Computed values

Q: What does r²SCAN give for O6 Sc1 Y3 [R-3, rhombohedral]?
A: The bulk modulus is 156 GPa.

Task: estimate the r²SCAN result for Os1 Sb4 [C2/m, monoclinic].
Answer: bulk modulus 91 GPa